{"formula": "Li₃PtPd₈", "sg": "No. 166", "xc": "GGA-PBEsol", "remark": "without LO-TO splitting", "highest optical phonon frequency at Γ [cm^-1]": 316}
{"formula": "SrPtTl₆", "sg": "No. 123", "xc": "MACE-MPA-0 (machine-learned potential)", "remark": "doubtful: it relaxed to a cell whose proportions differ from the given one's by over 8%", "elastic constant C44 [GPa]": 3.11, "Poisson's ratio ν_H in the Hill approximation": 0.411}
{"formula": "FeCo4In5", "sg": "P4/mmm", "case": "+0.8% uniaxial strain along [110]", "xc": "GGA-PBEsol", "density of states within about 0.2 eV of the Fermi energy [states/eV per atom]": 0.840, "spin polarization near the Fermi level [%]": -14.62, "maximum spin magnetic moment on a single atom [Bohr magnetons]": 2.239, "strain-induced change in total energy [meV atom⁻¹]": 0.368, "applied uniaxial stress (σ > 0 for tension) [GPa]": 1.087}
{"formula": "Ca₅Cd₄Sn", "sg": "No. 123", "xc": "GGA-PBEsol", "density of states within about 0.2 eV of the Fermi energy [states/eV per atom]": 0.625}
{"formula": "In₅GaP₅As", "sg": "No. 156", "xc": "vdW-DF2", "calculated E_gap [eV]": 0.00}
{"formula": "Rb₂MgHgF₆", "sg": "No. 225", "xc": "PBEsol+D3", "remark": "without LO-TO splitting", "highest optical phonon frequency at Γ [cm^-1]": 497}
{"formula": "ordered Rb₀.₅Na₂.₅As", "sg": "No. 71", "xc": "HSE", "calculated lowest direct bandgap [eV]": 0.381}
{"formula": "ScAg2BiS4", "sg": "P2/m", "xc": "PET-MAD-S 1.6+D3(BJ) (machine-learned potential)", "compression modulus [GPa]": 73}
{"formula": "Pt₂ZnSi₂", "sg": "No. 12", "xc": "HISS", "V/N [Å^3/atom]": 15.8}
{"formula": "chromium(III) telluride", "sg": "No. 148", "xc": "PBEsol+DMFT", "calculated E_gap [eV]": 0.00}
{"formula": "alpha-tungsten", "case": "-2.25% strain along [111], no Poisson relaxation", "xc": "r²SCAN", "remark": "doubtful", "strain-induced change in total energy [meV atom⁻¹]": 15.43}
{"formula": "ordered Ge₀.₈₇₅Si₀.₁₂₅", "sg": "No. 115", "case": "-1% uniaxial strain parallel to [100]", "xc": "LDA", "strain-induced change in total energy [meV atom⁻¹]": 0.944, "applied uniaxial stress (σ > 0 for tension) [GPa]": -1.369}
{"formula": "TiRhPtCu", "sg": "No. 47", "case": "at a pressure of 3 GPa", "xc": "r²SCAN+D3(BJ)-ATM", "density of states within about 0.2 eV of the Fermi energy [states/eV per atom]": 0.194, "average v_F [10⁵ m/s]": 4.322}
{"formula": "CdSnSSe", "sg": "No. 186", "xc": "vdW-DF-cx", "remark": "doubtful", "conduction-band effective mass [mₑ]": 0.48}
{"formula": "Ga₃Al₅PAs₇", "sg": "No. 160", "case": "at a pressure of 1.5 GPa", "xc": "GGA-PBEsol", "remark": "doubtful", "conduction-band effective mass [mₑ]": 0.33}
{"formula": "iron(II,III) sulfide", "sg": "No. 166", "case": "lattice fixed to that of Bi₃S₄", "xc": "PBEsol+DMFT", "calculated E_gap [eV]": 0.00}
{"formula": "CdZn₄S₂Se₃", "sg": "No. 44", "xc": "LDA", "V/N [Å^3/atom]": 21.6}
{"formula": "MgPd₂Ag", "sg": "No. 225", "xc": "GGA-PBEsol", "formation energy from the elements [eV atom⁻¹]": -0.42}
{"formula": "InAg₂Sn₄", "sg": "No. 12", "xc": "HSE", "formation energy from the elements [eV atom⁻¹]": 0.11}
{"formula": "Hf₂VS₂Se₄", "sg": "No. 164", "case": "-0.8% uniaxial strain parallel to [0001]", "xc": "GGA-PBEsol", "density of states within about 0.2 eV of the Fermi energy [states/eV per atom]": 0.241, "spin polarization near the Fermi level [%]": 75.36, "maximum spin magnetic moment on a single atom [Bohr magnetons]": 1.514}
{"formula": "ordered Hf₀.₅Zr₀.₅Ga", "sg": "No. 14", "xc": "PET-MAD-S 1.6 (machine-learned potential)", "transverse elastic wave velocity in the polycrystal [km/s]": 2.816, "Θ_D (elastic) [K]": 349.5}
{"formula": "Ni₅InP", "sg": "No. 123", "xc": "SevenNet-l3i5 (machine-learned potential)", "remark": "without LO-TO splitting", "highest optical phonon frequency at Γ [cm^-1]": 346}
{"formula": "Ag₂POF₅", "sg": "No. 44", "xc": "GGA-PBEsol", "formation energy from the elements [eV atom⁻¹]": -1.74}
{"formula": "Gd₃YCd₁₂", "sg": "No. 187", "xc": "r²SCAN", "net magnetization [μB per atom]": 1.41}